Calculated properties

When the O-site F dopant in a-InGaZnO4 (O site, pre-substitution d(O–Ga) = 1.93 Å, d(O–Zn) = 1.95 Å, d(O–Ga) = 1.97 Å) is calculated with DFT-r2SCAN (remark: a learned potential made the glass; not checked against measurements; one site in one model), the Fermi level, counted upwards from the conduction band minimum, at which the ion takes two electrons and parts into a neutral O vacancy and a distant ion (charge +1) is 1.00 eV.